DFT results

r2SCAN+rVV10 shifted to the HSE06 gap predicts that CsTl(SeH)2 (space group #87) has a refractive index at 589 nm (across c) of 2.51 and a refractive index at 589 nm (along c) of 2.41.

r2SCAN predicts that Ag2Cr2SiS6 (space group #12) has a field gradient Vzz (Ag) of -20.1 ×10²¹ V/m², a field gradient's asymmetry (Ag) of 0.06, a field gradient Vzz (Cr) of 1.50 ×10²¹ V/m², a field gradient's asymmetry (Cr) of 0.38, a quadrupole coupling size (Cr) of 5.42 MHz and a highest NQR line (Cr) of 2.78 MHz.